K₂MnGeF₆ [R3̄], ++− spin pattern by HSE06 → net magnetic moment 0.17 μB/atom
Hg6Se4TeS [C222] by SevenNet-l3i5 (machine-learned potential) → volume 31.1 Å³/atom
SnSi6C3Ge4 [Imm2] by PBEsol → density of states within about 0.4 eV of the Fermi level 0.145 states/eV per atom
C₂₀H₂₀S₂ [P1̄], at 0.5 GPa by GW (G0W0@HSE06) → calculated band gap 4.71 eV
NbWCoCu [Pmm2] by PET-OMat-S (machine-learned potential) → lowest optical phonon at the zone centre (negative if imaginary) 26.66 cm⁻¹
CrPt₂Ga [P4/mmm] by LDA → density of states within about 0.4 eV of the Fermi level 0.502 states/eV per atom, largest spin moment on one atom 3.209 μB
In₂O₃ [C2/m] by r2SCAN → lattice constant a 13.70 Å, lattice constant b 3.309 Å, lattice constant c 8.317 Å, density 7.485 g/cm³, mean distance to the nearest neighbour 2.139 Å, β of the conventional cell 101.5 °; vs measured: In2O3 (cubic, Ia-3): density 7.18 g/cm³ (298 K)
CeGa [Cmcm], -2% biaxial strain in the (001) plane by PBEsol → mean Fermi velocity 0.732 10⁵ m/s, spin polarisation near the Fermi level 71.22 %, largest spin moment on one atom 0.574 μB, energy relative to the unstrained cell 7.043 meV/atom, mean in-plane stress, positive in tension -2.481 GPa
Cu₂SnGeO₆ [Pmm2], -1.5% (001) biaxial strain, out-of-plane dimension fixed by r2SCAN+D3(BJ) → mean distance to the nearest neighbour 1.874 Å, shortest distance from Sn to its first shell of neighbours 1.951 Å, longest distance from Sn to its first shell of neighbours 1.980 Å
CdAlPS [R3m] by HSE06 → elastic constant C33 148.1 GPa, elastic constant C44 28.77 GPa, Poisson's ratio (Hill average) 0.303, longitudinal speed of sound in a polycrystal 5.655 km/s, transverse speed of sound in a polycrystal 3.004 km/s, elastic Debye temperature 353.9 K
Co₂Pt₃Cu₂ [R3m] by r2SCAN → net magnetic moment 0.64 μB/atom
Ta₃HfO₈ [I4/mmm] by WC → density of states within about 0.4 eV of the Fermi level 0.910 states/eV per atom